Simulation summary

Task: estimate the r2SCAN result for Ti4CrGa3 [I4/mmm].
Answer: heat of formation -0.37 eV per atom

Q: What does r2SCAN give for the (110) facet of Rh-Pt-Al compound Rh3PtAl4 [P4/mmm, #123] (d_slab = 8.3 Å)?
A: The specific surface energy is 1.84 J m-2.

Task: estimate the HSE06 result for the (10-10) facet of sodium iridium sulfide NaIrS2 [P-3m1, #164] (d_slab = 15.7 Å).
Answer: conduction band minimum below the vacuum level 3.90 eV

Q: What does PET-OMat-S (machine-learned potential) give for the Co-Pd-Cu-Sn compound Co2PdCu3Sn2 [Fmmm, #69]?
A: The polycrystalline shear modulus in the Voigt-Reuss-Hill approximation is 34.59 GPa, the Hill Young's modulus EH is 95.04 GPa, the maximum zone-centre vibrational frequency of the computational cell is 222.4 cm^-1, the ΔH_mix relative to Co3Cu3Sn2 (Pmmm) and Pd3Cu3Sn2 (Pmmm) is 16.60 meV per atom, the isotropic Poisson ratio (VRH) is 0.374 and the polycrystalline longitudinal sound velocity is 4.255 km/s.